First-principles data

* Ga6AlBAs8 [Pm], neutral As-on-Al antisite, 64-atom cell, from the pure elements: r2SCAN meta-GGA (remark: doubtful) defect formation energy 2.95 eV
* SnGe [R3m], neutral point defect Ge_i, 32-atom cell, Sn-rich: SOGGA (remark: doubtful: it includes the strain energy of another functional's geometry) defect formation energy 1.72 eV
* Zr4InN [P2/m], neutral point defect V_Zr (site 3 of 5), 24-atom cell, from the pure elements: DFT (PBEsol) defect formation energy 2.06 eV
* Ta5Mo [P4/mmm], neutral O interstitial, 24-atom cell, Mo-rich: DFT (PBEsol) defect formation energy -2.95 eV
* MgRh3B [Pm-3m], neutral point defect B_i, 35-atom cell, from the pure elements: PET-MAD-S 1.6 (machine-learned potential) defect formation energy -0.84 eV
* Zr6NO [P-31c], neutral point defect V_Zr, 32-atom cell, from the pure elements: HSE06 hybrid DFT (remark: doubtful: it includes the strain energy of another functional's geometry) defect formation energy 3.63 eV
* H3CuZnO3Cl [P2_1/m], neutral point defect V_O (site 1 of 2), 36-atom cell, from the pure elements: SevenNet-l3i5 (machine-learned potential) defect formation energy 2.89 eV
* AlZrTaO6 [P4_2nm], neutral point defect V_Ta, 36-atom cell, from the pure elements: DFT (PBEsol) defect formation energy 17.14 eV
* Ti3Ru2Sn3 [P-62m], neutral point defect Ru_Ti, 24-atom cell, from the pure elements: PET-OMat-S (machine-learned potential) defect formation energy 1.51 eV
* HfIrRhSn [I-4m2], neutral point defect V_Sn, 32-atom cell, from the pure elements: HSE06 hybrid DFT (remark: doubtful: it includes the strain energy of another functional's geometry) defect formation energy 2.22 eV
* Pb6STe5 [P-1], neutral Cu interstitial, 24-atom cell, from the pure elements: HSE06 hybrid DFT (remark: doubtful: it includes the strain energy of another functional's geometry) defect formation energy 0.99 eV
* GaBPSb [Cm], neutral point defect V_Sb (site 2 of 3), 24-atom cell, from the pure elements: DFT (PBEsol) defect formation energy 1.57 eV
* Mg5Rh6Bi [C2/m], neutral point defect V_Mg (site 1 of 3), 36-atom cell, from the pure elements: HSE06 hybrid DFT (remark: doubtful: it includes the strain energy of another functional's geometry) defect formation energy 3.60 eV
* Sc3Pd2Zn3 [P-62m], neutral point defect Pd_i, 24-atom cell, from the pure elements: r2SCAN meta-GGA defect formation energy -1.51 eV
* SrZnSb2 [I4/mmm], neutral Zn-on-Sb antisite (8-fold site), 40-atom cell, from the pure elements: optB88-vdW (remark: doubtful: it includes the strain energy of another functional's geometry) defect formation energy 0.49 eV
* SiGe [P3m1], neutral point defect Ge_Si, 36-atom cell, Si-rich: PET-OMat-S (machine-learned potential) defect formation energy -0.06 eV
* Zr3NbC2N2 [P-6m2], neutral point defect V_Zr (next to 3 C and 3 N), 32-atom cell, from the pure elements: optB88-vdW (remark: doubtful: it includes the strain energy of another functional's geometry) defect formation energy 5.58 eV
* Pd2AuAgSn4 [P2/m], neutral point defect Au_Pd (next to 2 Au and 6 Sn), 32-atom cell, from the pure elements: r²SCAN+SOC (remark: doubtful: it includes the strain energy of another functional's geometry) defect formation energy 0.77 eV
* melilite-type Sr2MnGe2O7, neutral point defect Ge_Sr, 48-atom cell, from the pure elements: DFT (PBEsol) defect formation energy 4.98 eV
* W5Mo7 [P2/m], neutral C interstitial, 24-atom cell, W-rich: r2SCAN meta-GGA defect formation energy 1.64 eV
* Zn8SeTe7 [P3m1], neutral Te vacancy (site 2 of 7), 48-atom cell, from the pure elements: r²SCAN+D3(BJ)-ATM (remark: doubtful: it includes the strain energy of another functional's geometry) defect formation energy 3.56 eV
* HfNi4P2 [P4_2/mnm], neutral point defect V_P, 28-atom cell, from the pure elements: TM (remark: doubtful: it includes the strain energy of another functional's geometry) defect formation energy 3.78 eV
* Nb3Mo13 [Pm-3m], neutral point defect V_Mo (site 4 of 4), 32-atom cell, Mo-rich: DFT (PBEsol) (remark: doubtful) defect formation energy 3.49 eV
* ScPdNiGa [F-43m], neutral Ni-on-Pd antisite, 32-atom cell, from the pure elements: MACE-MPA-0 (machine-learned potential) defect formation energy 0.53 eV